Calculated properties

With r²SCAN, we obtain for cubic Zr3N4 a high-frequency dielectric constant ε_∞ of 11.2, an ε_ionic of 32.8, a refractive index (RI) of 3.35, a n_max − n_min of 0.000, a sub-bandgap reflectance of 0.292 and an electronic polarizability α_e of 14.4 Å³ per formula unit. As measured, Zr3N4 (phase not stated) has a refractive index of 3.2. With HSE, we obtain for SrZrSiO5 (C2/c) a high-frequency dielectric constant ε_∞ of 3.28, a refractive index (RI) of 1.81, a n_max − n_min of 0.082, a sub-bandgap reflectance of 0.083 and an electronic polarizability α_e of 11.1 Å³ per formula unit. Calculations on Bi2Ca2Sr2S (I4/mmm) with HSE yield a high-frequency dielectric constant ε_∞ of 9.01, a refractive index (RI) of 3.00, a n_max − n_min of 0.105, a sub-bandgap reflectance of 0.250 and an electronic polarizability α_e of 40.8 Å³ per formula unit. With HSE, we obtain for TiV2O6 (C2/m) a high-frequency dielectric constant ε_∞ of 4.96, a refractive index (RI) of 2.23, a n_max − n_min of 0.126, a sub-bandgap reflectance of 0.145 and an electronic polarizability α_e of 15.3 Å³ per formula unit.